DFT results

Task: estimate the r2SCAN result for an O atom (bonded to 2 Ga and 1 Zn; 3.09 Å from the defect) at interstitial H (charge -1; as a hydroxyl; nearest metals Ga at 2.4 Å, Zn at 2.5 Å, Zn at 2.5 Å, Zn at 2.9 Å and Ga at 3.1 Å) in low-density a-InGaZnO₄ (ρ = 5.53 g/cm³) (remark: not checked against measurements; a learned potential made the glass; it may ionize in a larger cell; metals trap two of the electrons, and in HSE06 such forms are almost never as stable as charge +1; includes a lasting rearrangement of the glass; without the cell's charged background, about 0.2 eV higher per unit of positive charge; with the core hole its sign may differ).
Answer: O 1s BE shift (initial state only) vs. mean O BE of the defect-free film -0.22 eV and initial-state O 1s core-level shift (CLS) from the same atom's binding energy in the pristine structure -0.21 eV